Within DFT (r2SCAN), Pca2_1 HfO<sub>2</sub>:Si with 6.25% Si on the cation sublattice and 3.12% uncompensated O vacancies on the O sublattice (stress-free, one Hf<sub>30</sub>Si<sub>2</sub>O<sub>62</sub> SQS, monodomain, 1 = long axis, 3 = polarization direction with fluorite as the nonpolar reference) (remark: not checked against measurements) is found to have a stiffness coefficient C44 of 90 GPa, a stiffness coefficient C55 of 71 GPa and a stiffness coefficient C66 of 110 GPa.

The Fe<sub>Al</sub> defect in α-Al<sub>2</sub>O<sub>3</sub> (charge state -2, total spin 3/2, approximate point group C3) was studied in DD-PBE0 on HSE06 geometries, where its spin population summed over all Al atoms equals 0.00 electrons, its spin population summed over all Fe atoms equals 2.83 electrons and its spin population summed over all O atoms equals 0.17 electrons.

An In atom (with a share of the trapped electrons; neighbours O at 2.06, 2.20, 2.27 and 2.54 Å; nearest metal In at 2.88 Å; 1.86 Å from the defect) at an O vacancy (charge 0; the missing O was bonded to 3 In; nearest metals In at 1.9 Å, In at 2.0 Å, In at 2.1 Å, Zn at 2.9 Å and Ga at 3.4 Å) in non-crystalline InGaZnO<sub>4</sub> formed by cooling at 3 kelvin per picosecond was studied in DFT (r2SCAN) (remark: a learned potential made the glass), where its number of s electrons gained within the atom's sphere on introducing the defect equals 0.15.

aqueous Si–H hydrolysis on silicon with NH<sub>3</sub> as promoter (cluster model: SiH(SiH<sub>3</sub>)<sub>2</sub>-H) (3 additional explicit water molecules, 1 M etchant, associative mechanism) was studied in r2SCAN-D4/SMD//B3LYP-D4 (remark: this method missed its lab check; the change with temperature is unreliable), where its log10 of the reaction rate per bond in 1/s from the Eyring equation at 80 °C with 1 M etchant equals 0.2.

Within r2SCAN+rVV10 on r2SCAN geometries, one impact of a neutral 25 eV Ar atom on Si0.5Ge0.5(100)-(2×1), with one Cl on each dimer atom (incident along the normal, on a line that passes 1.58 Å from Cl 1.9 Å above the top and 1.82 Å from Si 2.5 Å below the top, slab at 0 K, at the moment of the greatest force on the projectile) (remark: not checked against measurements; one trajectory, not a mean) is found to have a potential energy relative to the slab at rest and the projectile at infinity of 6.08 eV.

Within hybrid DFT (HSE06), Sb<sub>Si</sub>-Si<sub>i</sub> in diamond cubic Si [No. 227] (charge 0, spin 1/2, about Cs symmetry, nucleus: Si with 4 Si at 2.33 to 2.40 Å, 3.21 Å from the atom with the most spin, mean of 2 alike) is found to have a spin density integrated over the atom's Voronoi cell of 0.020 electrons, a spin-up minus spin-down s occupation in the atom's PAW sphere of 0.003 electrons, a local p-channel spin population (PAW-sphere projection) of 0.001 electrons and a d-projected spin magnetization within the atom's PAW sphere of 0.003 electrons.

Within ωB97M-V//r2SCAN+rVV10, Mo(NtBu)2(NMe2)2 adsorbed on amorphous HfO2 with 6.7 OH per nm² (coverage 0.42 per nm², intact) (remark: not checked against measurements; one small patch, and a learned potential made the glass; at best metastable, as a reacted form is lower in r2SCAN+rVV10) is found to have an E<sub>ad</sub> (negative values indicate attraction to the surface) of -1.87 eV.

oxygen-deficient Mg-doped rutile TiO<sub>2</sub> (1 Ti-site Mg and 1 O vacancy in 8 f.u.) (lowest-energy configuration found, (110) film under 0% biaxial strain, space group Cm, ideal rutile axes with a ≤ b, single domain at 0 K and constant strain) was studied in DFT (PBEsol) (remark: the same calculation in r2SCAN+rVV10 missed its lab check; for one orientation of the dopants; the cell is polar, so this may be a frozen ferroelectric's response; r2SCAN+rVV10 missed a lab check of how strain shifts anatase's soft mode; undoped rutile TiO2 comes out much too soft), where its field-induced polarization perpendicular to the film at 1 MV/cm, for the softer field polarity equals 8.59 μC/cm2 and its out-of-plane energy storage density at 1 MV/cm (softer polarity) equals 4.69 J/cm³.

CH2OH adsorbed on Si-terminated C49-TiSi2(021) (axes a < c < b) was studied in r2SCAN+rVV10//rev-vdW-DF2 (remark: the same calculation in rev-vdW-DF2 missed its lab check), where its formation energy referenced to gas-phase CH<sub>4</sub>, H<sub>2</sub>O and H<sub>2</sub> equals 0.47 eV.

Within hybrid DFT (HSE06), an O vacancy with added N near the interface of amorphous Al2O3 on amorphous InGaZnO4 (1.2 Å into the amorphous Al2O3 from interface 1) (remark: one site in one model) is found to have a total spin moment in charge state +3 of 2 Bohr magnetons, a nearest-neighbour distance of the N atom (N–O), q = +3 of 1.218 Å, an intrinsic atomic orbital charge, N atom, q = +3 of -0.11 e and a Hirshfeld spin on the main spin-bearing atom, N, q = +3 of 0.96 Bohr magnetons.

A Zn atom (bonded to 4 O; 2.50 Å from the defect) at interstitial H (charge -1; as a hydroxyl; nearest metals Zn at 2.5 Å, In at 2.7 Å, Zn at 2.7 Å, In at 3.0 Å and Ga at 3.1 Å) in a-In–Ga–Zn–O with cation ratio In:Ga:Zn = 2:2:1 was studied in LAK on r2SCAN geometries (remark: such values missed their lab check; a learned potential made the glass; metals trap two of the electrons, and in HSE06 such forms are almost never as stable as charge +1), where its QCC C_Q for Zn-67 equals -13.4 MHz.

A full inhibitor layer of tris(dimethylamino)(methyl)silane (bound by SiMe(NMe2)3 → SiC7H20N3* + ½ H2) on clean copper (111) surface (1.48 nm² surface unit cell, packing density 2.0 molecules/nm²) was studied in r2SCAN+rVV10 (remark: the full layer is unfavourable at 200 °C and 100 Pa; this layer may not form), where its vacuum level relative to the Fermi level, E<sub>vac</sub> − E<sub>F</sub> equals 3.29 eV.

CCCC adspecies on the Si termination of TaSi<sub>2</sub>(10-12) was studied in RPBE//rev-vdW-DF2 (remark: the same calculation in rev-vdW-DF2 missed its lab check), where its formation energy w.r.t. CH<sub>4</sub>(g) + H<sub>2</sub>(g) equals 6.93 eV.

Within PBE0-D3(BJ)/SMD//B3LYP-D4, In–Sb bond cleavage in InCl<sub>2</sub>(H<sub>2</sub>O)-SbH<sub>2</sub> (a cluster model of InSb) by H<sub>3</sub>PO<sub>4</sub> in aqueous solution (with 3 extra explicit water molecules and 1 M etchant, route where the new group first attaches to the metal) (remark: this method missed its lab check; includes the metal's uptake of water; the metal may hold too few waters) is found to have a ΔG<sub>PC</sub> relative to isolated reactants (T = 25 °C) of 49.1 kJ mol⁻¹.

boron-doped wurtzite Al<sub>0.67</sub>Sc<sub>0.33</sub>N (8.33% of cation sites) ((0001) film, +2% biaxial strain, one Al<sub>28</sub>Sc<sub>16</sub>B<sub>4</sub>N<sub>48</sub> SQS, single-domain) was studied in r2SCAN+rVV10 (remark: this method missed its lab check), where its substrate-clamped piezoelectric constant d<sub>33</sub>,f in the out-of-plane direction equals 18.31 pm/V.

Within r2SCAN with spin–orbit coupling + Boltzmann transport with a constant mean free path, Ba1 Pb1 [No. 63] (geometry optimized at the r²SCAN level, axis convention c < a < b) (remark: the same calculation in r2SCAN missed its lab check; a component's sign depends on the scattering that is assumed; so anisotropic that a polycrystal's value can lie far from the mean) is found to have an ordinary low-field Hall coefficient R<sub>H</sub> for B ∥ a at 295 K (negative for electrons) of -50.4 ×10⁻¹⁰ m³/C, a low-field Hall coefficient R<sub>0</sub> for H ∥ b at T = 295 K of 11.8 ×10⁻¹⁰ m³/C, a low-field ordinary R<sub>H</sub> (295 K, H ∥ c) of -39.2 ×10⁻¹⁰ m³/C and a directionally averaged low-field Hall coefficient R<sub>0</sub> at T = 295 K of -25.9 ×10⁻¹⁰ m³/C.

Within PBEsol ΔSCF on r2SCAN+rVV10 geometries, an N atom (in C4H12N2Si; bonded to 2 C and Si, and to Ru of the surface) of reacted SiH2(NMe2)2 (split into C4H13N2Si (on Ru) and H (on Ru)) on adsorbate-free Ru(0001) (at a coverage of 0.99/nm²) (remark: its lab check passed, but had no case like this; other products may be lower) is found to have an E<sub>B</sub>(N 1s) (E<sub>F</sub> = 0, calibrated to one experimental line) of 399.02 eV.

the aqueous cleavage of the Si-H bond of SiH(SiH3)2-H (a cluster model of silicon) by OH⁻ (3 further explicit waters, etchant at 1 mol/L, associative path) was studied in ωB97M-V/SMD//B3LYP-D4 (remark: this method missed its lab check; the change with temperature is unreliable), where its Gibbs free energy barrier at 80 °C (largest rise from the reactants or any preceding minimum) equals 75.7 kJ mol⁻¹ and its log10 of the reaction rate per bond in 1/s from the Eyring equation at 80 °C with 1 M etchant equals 1.7.

the gas-phase dissociative ionization e⁻ + ZnCl(iPr-amd) → ZnCl⁺ + iPr-amd + 2 e⁻ (iPr-amd: N,N'-diisopropylacetamidinato) was studied in B2GP-PLYP-D3(BJ)//ωB97X-D3(BJ) (remark: not checked against measurements), where its thermochemical threshold E<sub>th</sub>(0 K) equals 12.87 eV.

Si-for-Ru substitution at the CSL interface of RuAl(110) and TiN(111) (Ti-terminated) (1 solute per 1.64 nm², 13:21 surface unit cell match, twist angle 11.3°, TiN strain 1.7% and -1.2%) was studied in DFT (PBEsol) (remark: the same calculation in r2SCAN missed its lab check; an idealized interface, with no sites tried inside the TiN; the conductor would break within itself first), where its free-surface minus interface segregation energy per solute atom (Rice-Wang, negative = embrittling), with the solute on the TiN fracture surface equals 0.11 eV.

Within optB88-vdW//rev-vdW-DF2, the reaction chain-C6* → 2 CCC* on Si-terminated PtSi(011) (axes b < a < c) (chain-C6: a chain of bare carbon atoms) (remark: not checked against measurements; the surface itself rearranges) is found to have a surface reaction energy ΔE, each adsorbate in its own cell of 1.31 eV.

Within DFT (PBEsol), the H<sub>i</sub> defect in ZB InP (q = +1) is found to have a minimum hydrogen–phosphorus separation r<sub>min</sub> of 1.44 Å, a minimum hydrogen–indium separation r<sub>min</sub> of 2.14 Å and a 2nd to 4th shortest H–In interatomic distance of 3.20 Å.

HCl on AlN(0001) where there are three F to every four outermost Al atoms (adsorbed without dissociation, 1.00/nm²) was studied in ωB97M-V//r2SCAN+rVV10 (remark: not checked against measurements; the slab has an unscreened polarization field; at best metastable, as a reacted form is lower in r2SCAN+rVV10; a bond of the surface opens), where its E<sub>ad</sub> (negative values indicate attraction to the surface) equals -1.02 eV.

dissociation of adsorbed O<sub>2</sub> into 2 adsorbed O atoms on Ir(211) was studied in harmonic transition-state theory on RPBE//rev-vdW-DF2 (remark: it probably has a faster way to split), where its log₁₀ of the forward rate constant k<sub>f</sub> (s⁻¹) at 200 °C equals 13.0, its log₁₀ of the forward rate constant k<sub>f</sub> (s⁻¹) at 300 °C equals 13.1, its log₁₀ of the forward rate constant k<sub>f</sub> (s⁻¹) at 400 °C equals 13.1, its common logarithm of the rate constant of the back reaction in s⁻¹ per site, at 300 °C and unit coverages equals -9.5 and its log10 of the reactive sticking coefficient at 300 °C equals 0.0.